Relaxed structures from a DFT study of the step MoO2Cl2 → MoO2Cl* + Cl* on bare Cu(100)

They can include metastable forms, forms that only their symmetry keeps from distorting, and reference structures, such as a clean host or a free molecule. Many lattices were held, and may come from another functional. Learned potentials proposed many of the starting structures, and made any amorphous part.

A slab (2 Cl, 64 Cu, 1 Mo and 2 O atoms), relaxed in r2SCAN+rVV10 with the first 32 atoms held:
69
Lattice="10.07 0 0 0 10.07 0 0 0 19" pbc="T T F"
Cu 1.259 1.259 4.75
Cu 3.776 1.259 4.75
Cu 6.294 1.259 4.75
Cu 8.811 1.259 4.75
Cu 1.259 3.776 4.75
Cu 3.776 3.776 4.75
Cu 6.294 3.776 4.75
Cu 8.811 3.776 4.75
Cu 1.259 6.294 4.75
Cu 3.776 6.294 4.75
Cu 6.294 6.294 4.75
Cu 8.811 6.294 4.75
Cu 1.259 8.811 4.75
Cu 3.776 8.811 4.75
Cu 6.294 8.811 4.75
Cu 8.811 8.811 4.75
Cu 0 0 6.53
Cu 2.518 0 6.53
Cu 5.035 0 6.53
Cu 7.552 0 6.53
Cu 0 2.518 6.53
Cu 2.518 2.518 6.53
Cu 5.035 2.518 6.53
Cu 7.552 2.518 6.53
Cu 0 5.035 6.53
Cu 2.518 5.035 6.53
Cu 5.035 5.035 6.53
Cu 7.552 5.035 6.53
Cu 0 7.552 6.53
Cu 2.518 7.552 6.53
Cu 5.035 7.552 6.53
Cu 7.552 7.552 6.53
Cu 6.298 1.236 8.303
Cu 1.282 1.267 8.347
Cu 3.763 1.26 8.338
Cu 8.812 1.262 8.312
Cu 1.27 3.785 8.338
Cu 3.762 3.785 8.329
Cu 6.282 3.789 8.312
Cu 8.803 3.772 8.303
Cu 1.262 6.301 8.311
Cu 3.778 6.291 8.292
Cu 6.285 6.287 8.321
Cu 8.807 6.294 8.304
Cu 1.292 8.82 8.347
Cu 3.784 8.802 8.335
Cu 6.272 8.802 8.347
Cu 8.815 8.814 8.296
Cu 7.579 0 10.049
Cu 10.062 0.001 10.042
Cu 5.095 2.521 10.028
Cu 10.022 2.524 10.043
Cu 7.565 5.029 10.04
Cu 10.052 5.037 10.032
Cu 7.576 7.552 10.037
Cu 10.057 7.556 10.031
Cu 7.546 2.513 10.061
Cu 2.453 2.584 10.147
Cu 5.066 4.983 10.113
Cu 2.471 5.064 10.092
Cu 5.083 7.535 10.093
Cu 2.476 7.563 10.091
Cu 5.092 10.048 10.124
Cu 2.501 10.056 10.141
Cl 3.794 6.319 11.732
O 3.84 9.996 11.767
Mo 4.08 1.672 12.077
O 2.562 2.517 12.148
Cl 5.546 2.215 13.707

A slab (2 Cl, 64 Cu, 1 Mo and 2 O atoms), relaxed in rev-vdW-DF2 with the first 32 atoms held:
69
Lattice="10.07 0 0 0 10.07 0 0 0 19" pbc="T T F"
Cu 1.259 1.259 4.75
Cu 3.776 1.259 4.75
Cu 6.294 1.259 4.75
Cu 8.811 1.259 4.75
Cu 1.259 3.776 4.75
Cu 3.776 3.776 4.75
Cu 6.294 3.776 4.75
Cu 8.811 3.776 4.75
Cu 1.259 6.294 4.75
Cu 3.776 6.294 4.75
Cu 6.294 6.294 4.75
Cu 8.811 6.294 4.75
Cu 1.259 8.811 4.75
Cu 3.776 8.811 4.75
Cu 6.294 8.811 4.75
Cu 8.811 8.811 4.75
Cu 0 0 6.53
Cu 2.518 0 6.53
Cu 5.035 0 6.53
Cu 7.552 0 6.53
Cu 0 2.518 6.53
Cu 2.518 2.518 6.53
Cu 5.035 2.518 6.53
Cu 7.552 2.518 6.53
Cu 0 5.035 6.53
Cu 2.518 5.035 6.53
Cu 5.035 5.035 6.53
Cu 7.552 5.035 6.53
Cu 0 7.552 6.53
Cu 2.518 7.552 6.53
Cu 5.035 7.552 6.53
Cu 7.552 7.552 6.53
Cu 6.295 1.237 8.346
Cu 8.804 3.774 8.345
Cu 3.778 6.291 8.338
Cu 8.809 6.295 8.348
Cu 8.815 8.813 8.341
Cu 1.279 1.267 8.391
Cu 3.764 1.26 8.381
Cu 8.812 1.261 8.353
Cu 1.27 3.784 8.385
Cu 3.763 3.783 8.373
Cu 6.281 3.786 8.357
Cu 1.26 6.301 8.355
Cu 6.288 6.286 8.364
Cu 1.288 8.819 8.39
Cu 3.784 8.805 8.38
Cu 6.274 8.802 8.392
Cu 7.577 0 10.139
Cu 10.062 0.003 10.136
Cu 5.087 2.517 10.118
Cu 7.545 2.511 10.145
Cu 10.023 2.525 10.133
Cu 7.565 5.027 10.132
Cu 10.052 5.039 10.128
Cu 7.576 7.551 10.132
Cu 10.058 7.557 10.128
Cu 2.457 2.581 10.237
Cu 5.065 4.984 10.197
Cu 2.476 5.066 10.172
Cu 5.081 7.532 10.175
Cu 2.479 7.569 10.174
Cu 5.088 10.044 10.212
Cu 2.5 10.063 10.221
Cl 3.793 6.325 11.847
O 3.828 9.983 11.897
Mo 4.073 1.664 12.195
O 2.553 2.523 12.274
Cl 5.573 2.225 13.794

A slab (2 Cl, 64 Cu, 1 Mo and 2 O atoms), relaxed in PBEsol with the first 32 atoms held:
69
Lattice="10.07 0 0 0 10.07 0 0 0 19" pbc="T T F"
Cu 1.259 1.259 4.75
Cu 3.776 1.259 4.75
Cu 6.294 1.259 4.75
Cu 8.811 1.259 4.75
Cu 1.259 3.776 4.75
Cu 3.776 3.776 4.75
Cu 6.294 3.776 4.75
Cu 8.811 3.776 4.75
Cu 1.259 6.294 4.75
Cu 3.776 6.294 4.75
Cu 6.294 6.294 4.75
Cu 8.811 6.294 4.75
Cu 1.259 8.811 4.75
Cu 3.776 8.811 4.75
Cu 6.294 8.811 4.75
Cu 8.811 8.811 4.75
Cu 0 0 6.53
Cu 2.518 0 6.53
Cu 5.035 0 6.53
Cu 7.552 0 6.53
Cu 0 2.518 6.53
Cu 2.518 2.518 6.53
Cu 5.035 2.518 6.53
Cu 7.552 2.518 6.53
Cu 0 5.035 6.53
Cu 2.518 5.035 6.53
Cu 5.035 5.035 6.53
Cu 7.552 5.035 6.53
Cu 0 7.552 6.53
Cu 2.518 7.552 6.53
Cu 5.035 7.552 6.53
Cu 7.552 7.552 6.53
Cu 6.294 1.237 8.307
Cu 1.282 1.266 8.35
Cu 3.764 1.262 8.343
Cu 8.812 1.261 8.313
Cu 1.273 3.783 8.343
Cu 3.763 3.781 8.333
Cu 6.281 3.788 8.317
Cu 8.805 3.773 8.304
Cu 1.26 6.3 8.313
Cu 3.779 6.29 8.291
Cu 6.287 6.287 8.322
Cu 8.808 6.294 8.306
Cu 1.29 8.819 8.349
Cu 3.783 8.806 8.335
Cu 8.813 8.814 8.299
Cu 6.271 8.803 8.35
Cu 10.06 0.001 10.044
Cu 5.093 2.523 10.044
Cu 10.025 2.524 10.044
Cu 7.565 5.028 10.043
Cu 10.054 5.038 10.037
Cu 7.575 7.551 10.041
Cu 10.057 7.556 10.036
Cu 7.575 0 10.051
Cu 7.547 2.511 10.057
Cu 5.063 4.989 10.116
Cu 2.479 5.066 10.092
Cu 5.077 7.533 10.092
Cu 2.48 7.562 10.09
Cu 5.083 10.048 10.134
Cu 2.503 10.056 10.141
Cu 2.456 2.583 10.163
Cl 3.79 6.327 11.699
O 3.823 9.967 11.771
Mo 4.063 1.643 12.076
O 2.538 2.477 12.153
Cl 5.484 2.175 13.732
